Computed values

non-crystalline In–Ga–Zn oxide with [In]:[Ga]:[Zn] = 2:3:1, Ga atom (bonded to 4 O; 2.52 Å from the defect) at an O vacancy (charge +2; the missing O was bonded to 1 In and 2 Ga; nearest metals In at 2.0 Å, Ga at 2.3 Å, Ga at 2.5 Å, Ga at 3.5 Å and Ga at 3.7 Å)
functional: LAK on r2SCAN geometries
remark: such values missed their lab check; a learned potential made the glass; includes a lasting rearrangement of the glass
quadrupole coupling C_Q of ⁷¹Ga: 21.4 MHz

amorphous In-Ga oxide (In:Ga = 1:2), Ga atom (bonded to 4 O; 2.86 Å from the defect) at an O vacancy (charge +2; the missing O was bonded to 2 In and 1 Ga; nearest metals Ga at 2.1 Å, In at 2.2 Å, In at 2.4 Å, Ga at 2.9 Å and Ga at 3.4 Å)
functional: HSE06 on r2SCAN geometries
remark: such values missed their lab check; a learned potential made the glass
quadrupole coupling C_Q of ⁷¹Ga: -14.9 MHz

amorphous InGaZnO4, Ga atom (bonded to 4 O; 3.70 Å from the defect) at an O vacancy holding one H (charge -1; as H on metal; the missing O was bonded to 1 Ga and 3 Zn; nearest metals Zn at 1.6 Å, Zn at 1.8 Å, Ga at 1.9 Å, Zn at 2.0 Å and In at 3.4 Å)
functional: HSE06 on r2SCAN geometries
remark: such values missed their lab check; a learned potential made the glass; metals trap two of the electrons, and in HSE06 such forms are almost never as stable as charge +1
quadrupole coupling C_Q of ⁷¹Ga: 9.8 MHz

non-crystalline In–Ga–Zn oxide with [In]:[Ga]:[Zn] = 1:1:4, Ga atom (bonded to 4 O; 3.13 Å from the defect) at an O vacancy with one H 3.8 Å away (charge -1; as H on metal; the missing O was bonded to 1 In, 1 Ga and 2 Zn; the metals nearest to the vacant site are Zn at 1.6 Å, In at 1.6 Å, Zn at 2.1 Å, Zn at 2.4 Å and Ga at 2.9 Å)
functional: HSE06 on r2SCAN geometries
remark: such values missed their lab check; a learned potential made the glass; it may ionize in a larger cell; metals trap two of the electrons, and in HSE06 such forms are almost never as stable as charge +1
quadrupole coupling C_Q of ⁷¹Ga: 8.0 MHz

a-In-Ga-O (cation ratio In:Ga = 1:5), Ga atom (bonded to 4 O at 1.82 to 1.87 Å), no defects, quench #7
functional: HSE06 on r2SCAN geometries
remark: such values missed their lab check; a learned potential made the glass
quadrupole coupling C_Q of ⁷¹Ga: -15.1 MHz

a-Ga₂O₃, Ga atom (bonded to 5 O; to 4 O without the defect; 2.39 Å from the defect) at interstitial H (charge -1; as a hydroxyl; nearest metals Ga at 2.4 Å, Ga at 2.5 Å, Ga at 2.8 Å, Ga at 3.0 Å and Ga at 3.0 Å)
functional: r2SCAN
remark: such values missed their lab check; a learned potential made the glass; metals trap two of the electrons; includes a lasting rearrangement of the glass
quadrupole coupling C_Q of ⁷¹Ga: 17.7 MHz
field-gradient asymmetry η: 0.43

a-Ga-Zn-O (cation ratio Ga:Zn = 1:1), Ga atom (with a share of the trapped electrons; neighbours O at 1.85, 1.96 and 2.31 Å; nearest metal Zn at 2.47 Å; 2.63 Å from the defect) at an O vacancy holding one H (charge -1; as H on metal; the missing O was bonded to 2 Ga and 1 Zn; nearest metals Ga at 1.9 Å, Zn at 2.1 Å, Ga at 2.6 Å, Zn at 3.0 Å and Zn at 3.1 Å)
functional: r2SCAN
remark: such values missed their lab check; a learned potential made the glass; metals trap two of the electrons
quadrupole coupling C_Q of ⁷¹Ga: -39.1 MHz
field-gradient asymmetry η: 0.86

a-Ga-Zn-O (cation ratio Ga:Zn = 5:1), Ga atom (bonded to 5 O; 3.99 Å from the defect) at an O vacancy holding two H (charge 0; as two H on metals; the missing O was bonded to 2 Ga and 1 Zn; nearest metals Ga at 1.7 Å, Ga at 1.9 Å, Zn at 2.0 Å, Ga at 3.0 Å and Ga at 3.2 Å)
functional: r2SCAN
remark: such values missed their lab check; a learned potential made the glass; the sign means little, as η is near 1
quadrupole coupling C_Q of ⁷¹Ga: -16.1 MHz
field-gradient asymmetry η: 1

a-Ga-Zn-O (cation ratio Ga:Zn = 1:5), Ga atom (bonded to 4 O; 3.33 Å from the defect) at an O vacancy (charge +2; the missing O was bonded to 2 Ga and 1 Zn; nearest metals Ga at 2.1 Å, Zn at 2.6 Å, Zn at 3.0 Å, Ga at 3.3 Å and Zn at 3.4 Å)
functional: r2SCAN
remark: such values missed their lab check; a learned potential made the glass
quadrupole coupling C_Q of ⁷¹Ga: 13.1 MHz
field-gradient asymmetry η: 0.71

non-crystalline In–Ga–Zn oxide with [In]:[Ga]:[Zn] = 1:4:1, Ga atom (bonded to 4 O; 4.00 Å from the defect) at an O vacancy holding one H (charge +1; as H on metal; the missing O was bonded to 1 In, 1 Ga and 2 Zn; nearest metals Zn at 1.9 Å, Zn at 1.9 Å, In at 2.2 Å, Ga at 2.5 Å and Ga at 3.6 Å)
functional: HSE06 on r2SCAN geometries
remark: such values missed their lab check; a learned potential made the glass
quadrupole coupling C_Q of ⁷¹Ga: 8.1 MHz

amorphous In-Ga-Zn oxide (In:Ga:Zn = 1:2:1), Ga atom (bonded to 4 O at 1.81 to 1.90 Å), defect-free, quenched sample 5
functional: HSE06 on r2SCAN geometries
remark: such values missed their lab check; a learned potential made the glass
quadrupole coupling C_Q of ⁷¹Ga: 25.7 MHz

non-crystalline In–Ga–Zn oxide with [In]:[Ga]:[Zn] = 10:1:1, Ga atom (bonded to 4 O at 1.82 to 1.91 Å), no defects, quench #5
functional: HSE06 on r2SCAN geometries
remark: such values missed their lab check; a learned potential made the glass
quadrupole coupling C_Q of ⁷¹Ga: 19.4 MHz

a-In-Ga-O (cation ratio In:Ga = 1:1), Ga atom (bonded to 5 O; 3.27 Å from the defect) at an O vacancy holding two H (charge 0; as two H on metals; the missing O was bonded to 2 In and 2 Ga; nearest metals Ga at 2.2 Å, Ga at 2.2 Å, In at 2.3 Å, In at 2.8 Å and In at 3.4 Å)
functional: LAK on r2SCAN geometries
remark: such values missed their lab check; a learned potential made the glass
quadrupole coupling C_Q of ⁷¹Ga: 7.7 MHz

non-crystalline In–Ga–Zn oxide with [In]:[Ga]:[Zn] = 3:2:1, Ga atom (bonded to 4 O; 3.44 Å from the defect) at an O vacancy holding one H (charge +1; as H on metal; the missing O was bonded to 2 In and 2 Ga; nearest metals Ga at 1.8 Å, Ga at 2.1 Å, In at 2.5 Å, In at 2.6 Å and In at 3.6 Å)
functional: LAK on r2SCAN geometries
remark: such values missed their lab check; a learned potential made the glass
quadrupole coupling C_Q of ⁷¹Ga: 17.5 MHz

a-Ga-Zn-O (cation ratio Ga:Zn = 1:2), Ga atom (bonded to 4 O; 3.93 Å from the defect) at an O vacancy holding one H (charge -1; as H on metal; the missing O was bonded to 1 Ga and 2 Zn; nearest metals Zn at 1.3 Å, Zn at 2.0 Å, Ga at 2.7 Å, Ga at 3.2 Å and Ga at 3.4 Å)
functional: LAK on r2SCAN geometries
remark: such values missed their lab check; a learned potential made the glass; metals trap two of the electrons, and in HSE06 such forms are almost never as stable as charge +1; the sign means little, as η is near 1
quadrupole coupling C_Q of ⁷¹Ga: -17.0 MHz

amorphous In-Ga-Zn oxide (In:Ga:Zn = 1:3:2), Ga atom (bonded to 4 O at 1.80 to 1.87 Å), defect-free, quenched sample 8
functional: HSE06 on r2SCAN geometries
remark: such values missed their lab check; a learned potential made the glass
quadrupole coupling C_Q of ⁷¹Ga: -15.6 MHz